DFT results

Formula	Space group	Case	Functional	Lattice parameter c [angstrom]	Crystallographic density D_x [g/cm³]	Average nearest-neighbour interatomic distance [angstrom]	Smallest first-neighbour distance of palladium [angstrom]	Maximum first-shell Pd–neighbour separation r_max [angstrom]	Strain perpendicular to the (100) plane [%]
tetragonal CrRhPtPd	P4mm	-3% biaxial strain in the (100) plane	DFT (r2SCAN)	7.503	13.82	2.603	2.632	2.785	2.286